Computed values

formula  symmetry  system  functional  remark  result
Nb<sub>2</sub>Cu  I4/mcm, no. 140  -  r²SCAN  -  lattice parameter a 6.304 Å; unit cell dimension c 4.837 Å; ρ 8.618 g/cm³; average nearest-neighbor distance 2.588 Å; minimum nearest-neighbour distance 2.418 Å
AuAg<sub>5</sub>Te<sub>8</sub>  I-4, no. 82  -  r²SCAN  -  lattice parameter a 9.470 Å; unit cell dimension c 9.450 Å
Y2Ru3Ni  R-3m  -  r²SCAN  -  lattice parameter a 5.218 Å; unit cell dimension c 13.00 Å; ρ 8.768 g/cm³; average nearest-neighbor distance 2.764 Å; average distance from Y to its 16 nearest neighbors 3.112 Å
strontium titanium oxide (SrTiO<sub>3</sub>)  R-3c, no. 167  Ba incorporated on the Sr sublattice, on 1 of 8 sublattice sites  PBEsol  -  lattice parameter a 5.518 Å; unit cell dimension c 13.50 Å; average of the 12 shortest interatomic distances from the doping site 2.792 Å; relative variation of the volume per atom 0.907 %
Fe<sub>3</sub>Co<sub>4</sub>Al  P4/mmm, no. 123  Sn incorporated on the Al sublattice, on 1 of 4 sublattice sites  r²SCAN  -  lattice parameter a 4.039 Å; unit cell dimension c 5.728 Å; average of the 8 shortest interatomic distances from the doping site 2.549 Å; relative variation of the volume per atom 2.135 %
MnPtSe4  C2/m  V substituting for Mn, 1 in 6  r2SCAN+rVV10  not the ground state  lattice parameter a 12.64 Å; cell parameter along the b axis 3.656 Å; unit cell dimension c 6.328 Å; average of the 6 shortest interatomic distances from the doping site 2.537 Å; relative variation of the volume per atom 0.466 %
ferroelectric lithium metatantalate  -  P incorporated on the O sublattice, on 1 of 24 sublattice sites  HSE06  -  lattice parameter a 5.214 Å; unit cell dimension c 13.93 Å; average of the 4 shortest interatomic distances from the doping site 2.427 Å; relative variation of the volume per atom 4.263 %
CaCu3S3  R-3  Sr substituting for Ca, 1 in 8  r²SCAN  -  lattice parameter a 6.612 Å; unit cell dimension c 20.02 Å; average of the 6 shortest interatomic distances from the doping site 2.905 Å; relative variation of the volume per atom 0.935 %